YNbO4 (P-4m2) | DFT (PBE) (remark: without LO-TO splitting) | highest zone-center phonon: 627 cm-1 [experiment: YNbO4 (M fergusonite (monoclinic), C2/c): highest zone-centre phonon = 832 cm⁻¹ (Raman-active modes only, Raman spectroscopy)]
Hf2ZrGeS8 (R3m, rhombohedral) | DFT (PBEsol) | density: 5.845 g/cm³ | mean distance to the nearest neighbour: 2.547 Å | lattice constant a: 4.655 Å | lattice constant c: 35.30 Å | mean distance from the S site to its first shell of neighbours: 2.843 Å